First-principles data

| formula | symmetry | case | theory | remark | result |
|---|---|---|---|---|---|
| gaseous AlMe3(thf) | - | name: trimethyl(tetrahydrofuran)aluminium | G0W0@ωB97X-D3(BJ)//ωB97X-D3(BJ) | not checked against measurements | binding energy of occupied level 2 (counted from the highest, with levels of like energy grouped) 11.3 eV; binding energy of occupied level 3 (counted from the highest, with levels of like energy grouped) 11.8 eV; binding energy of occupied level 4 (counted from the highest, with levels of like energy grouped) 12.7 eV; binding energy of occupied level 5 (counted from the highest, with levels of like energy grouped) 13.0 eV; binding energy of occupied level 6 (counted from the highest, with levels of like energy grouped) 13.1 eV; binding energy of occupied level 7 (counted from the highest, with levels of like energy grouped) 13.2 eV |
| monoclinic ZrO2 | P21/c | Mg on Zr's site next to N on O's site, charge +3, on the O site with 3 Zr at 2.05 to 2.16 Å | DFT-r2SCAN | - | Bader charge of O (one atom 3.0 Å from the defect's centre) -1.36 e; Bader charge of O (one atom 3.2 Å from the defect's centre) -1.30 e; Bader charge of Zr (one atom 3.4 Å from the defect's centre) 2.63 e; Bader charge of O (one atom 3.8 Å from the defect's centre, the lower in value of 2 sorts there) -1.34 e; Bader charge of O (one atom 3.8 Å from the defect's centre, the higher in value of 2 sorts there) -1.28 e; Bader charge of Zr (one atom 3.8 Å from the defect's centre) 2.66 e |
| non-crystalline In–Ga–Zn oxide with [In]:[Ga]:[Zn] = 3:1:1 | - | O atom (bonded to 1 In and 2 Ga; 2.46 Å from the defect) at interstitial H (charge -1; as H on metal; nearest metals In at 1.7 Å, Ga at 2.4 Å, Ga at 2.9 Å, In at 2.9 Å and In at 3.2 Å) | LAK on r2SCAN geometries | such values missed their lab check; a learned potential made the glass; usually not the lowest form at this charge | quadrupole coupling C_Q of ¹⁷O 5.35 MHz |
| aqueous-phase reaction Si(CH2NH2)(OH)2-OSiH3 + HF + H3O⁺ breaking the Si-O bond (cluster model of a low-k film or silane monolayer) | - | associative route in 1 M pre-associated etchant with 3 extra explicit solvent waters | LC-ωPBE-D3(BJ)/SMD//B3LYP-D4 | this method missed its lab check | Gibbs energy barrier at 25 °C (largest rise from the reactants or any minimum reached first) 25.6 kJ/mol; log10 of the Eyring rate per bond in s⁻¹ (25 °C, 1 mol/L of preassociated etchant) 8.3 |
| non-crystalline Ga-Zn oxide of metal composition Ga:Zn = 1:1 | - | Ga atom (bonded to 4 O; 2.60 Å from the defect) at interstitial H (charge -1; as a hydroxyl; nearest metals Zn at 2.4 Å, Ga at 2.5 Å, Ga at 2.6 Å, Zn at 2.6 Å and Ga at 2.9 Å) | HSE06 on r2SCAN geometries | such values missed their lab check; a learned potential made the glass; metals trap two of the electrons | quadrupole coupling C_Q of ⁷¹Ga 19.7 MHz |
| Ru(CO)5 on Al/Ru-terminated RuAl(110) | - | - | detailed balance with unit sticking on r2SCAN+rVV10//rev-vdW-DF2 | the same calculation in rev-vdW-DF2 missed its lab check on binding energies; a pose with a barely broken bond is lower; some starts fell apart, so it may be short-lived; the slab's lower magnetic state isn't used | log10 of the desorption rate constant in s⁻¹ (200 °C) -32.6; log10 of the desorption rate constant in s⁻¹ (300 °C) -23.5; log10 of the desorption rate constant in s⁻¹ (400 °C) -17.2 |
| LiNbO3-type lithium tantalate | - | tantalum-site copper | r2SCAN with HSE06 band edges | such peaks were too low in GaN; this method missed its lab check on levels | emission peak if radiative (hole capture at charge -3) 1.92 eV |
| fluorinated monoclinic HfO2(001) surface with 7.6 bridging F atoms per nm² | - | Zn atom (bonded to 2 C, and to O of the surface) of intact adsorbed ZnEt2, surface coverage 0.95 nm⁻² | PBEsol ΔSCF on r2SCAN+rVV10 geometries | its lab check passed, but had no case like this; one of several forms of this termination; the surface is metastable, as it has a lower form; its calibration, in a metal, may not carry over | core-level Zn 2p3/2 binding energy (from the vacuum level of the adsorbate-free surface, calibrated to one measured line) 1027.21 eV |
| wurtzite aluminum nitride | P6_3mc, no. 186 | aluminum-site germanium next to aluminum-site gallium, charge 0, spin 1/2, about Cs symmetry, nucleus: N with 3 Al at 1.86 to 1.90 Å and 1 Ge at 1.97 Å, 1.97 Å from the atom with the most spin, mean of 2 alike | DFT-HSE06 | this charge is never the stable one | isotropic ¹⁴N hyperfine coupling a 79.1 MHz; axial ¹⁴N hyperfine coupling b (A∥ = a + 2b) 6.29 MHz; quadrupole coupling eQVzz/h of ¹⁴N 1.44 MHz; field-gradient asymmetry η 0.13; net spin on the atom (in its Voronoi cell) 0.146 electrons; net s spin on the atom (in its PAW sphere) 0.026 electrons |
| V2AlC | P63/mmc | Cl migration by the interstitial mechanism, in the fastest direction, within the (001) plane, under 1 bar each of HCl and H2, as if the solution stayed dilute and no compound formed | PBEsol + harmonic transition-state theory on rescaled r2SCAN geometries and vibrations | not checked against measurements; one saddle of the network is mostly a move of host atoms, with an assumed prefactor | log10 of the permeability in atoms/(m s) (100 °C) -58.3; log10 of the permeability in atoms/(m s) (400 °C) -24.8; log10 of the permeability in atoms/(m s) (800 °C) -9.2 |
| cubic Y2O3 | Ia-3 | Al on Y's site next to N on O's site, in its lowest form at each charge | DD-r2SCAN | the supercell may bias an open shell's anisotropy; not checked against measurements | slope of the formation energy with tensile biaxial strain in the (001) plane (charge 0, minimum over orientations) 69 meV/%; slope of the formation energy with tensile biaxial strain in the (001) plane (charge 0, maximum over orientations) 136 meV/%; slope of the formation energy with tensile strain under uniaxial stress along [110] (charge 0, minimum over orientations) 15 meV/%; slope of the formation energy with tensile strain under uniaxial stress along [110] (charge 0, maximum over orientations) 72 meV/% |
| iridium oxide | P4_2/mnm, no. 136 | oxygen-site rhodium, chemical potentials bounded by the elemental phases or spontaneous vacancy formation, competing compounds not considered | DFT-r2SCAN | not checked against measurements | solution energy (Ir-rich, Rh from bulk Rh) 4.96 eV; solution energy (O-rich, Rh from bulk Rh) 6.39 eV |
| ordered Hf0.5Zr0.5O2 | P2_1, no. 4 | iron interstitial, alloy with ordered site occupancies | r2SCAN with HSE06 band edges | a lower state may be missing; less sure for a partly filled d or f shell; the host's gap may be too narrow | transition level above valence band (+4/+3) 1.21 eV; transition level below conduction band (+4/+3) 4.50 eV; transition level above valence band (+3/+2) 2.20 eV; transition level below conduction band (+3/+2) 3.51 eV; transition level above valence band (+2/+1) 3.08 eV; transition level below conduction band (+2/+1) 2.63 eV |
| the gas-phase protolysis Pt(MeCp)(CH3)3 + CH3C(O)OH → Pt(CH3C(O)O)(MeCp)(CH3)2 + CH4 | - | - | transition-state theory with Eckart tunneling on ωB97M-V//ωB97X-D3(BJ) | this method missed its lab check on rates | log10 of the reaction probability per collision (100 °C, high-pressure limit) -23.0; log10 of the reaction probability per collision (200 °C, high-pressure limit) -19.6; log10 of the reaction probability per collision (300 °C, high-pressure limit) -17.3; log10 of the reaction probability per collision (400 °C, high-pressure limit) -15.6 |
| non-crystalline In-Zn oxide of metal composition In:Zn = 5:1 | - | Zn atom (bonded to 4 O; 3.67 Å from the defect) at an O vacancy holding one H (charge -1; as H on metal; the missing O was bonded to 4 In; nearest metals In at 1.7 Å, In at 2.4 Å, In at 2.4 Å, In at 2.8 Å and Zn at 3.4 Å) | DFT-r2SCAN | not checked against measurements; a learned potential made the glass; metals trap two of the electrons, and in HSE06 such forms are almost never as stable as charge +1; without the cell's charged background, about 0.2 eV higher per unit of positive charge; with the core hole its sign may differ | initial-state Zn 1s binding-energy shift (relative to its element's mean in the defect-free film) -0.06 eV; initial-state Zn 1s binding-energy shift (relative to the same atom without the defect) -0.13 eV |
| 2×1-reconstructed silicon (001) surface passivated with hydrogen | - | reaction GeH3SiH3(g) + H* → GeH3* + SiH4(g) (exchange with a surface group; the molecule's Ge atom gives one of its own H atoms to the leaving group, and takes the surface's) at a surface Ge atom next to Si, slab area 2.36 nm² per cell | HSE06-D3(BJ)//r2SCAN+rVV10 with a CCSD(T) cluster correction | not checked against measurements | adsorption energy before reaction (negative if bound) -0.49 eV; reaction energy (from the separated reactants to the separated products) -0.54 eV; reaction energy (from the separated reactants to the adsorbed products, before desorption) -0.83 eV; desorption energy of the gaseous product 0.29 eV |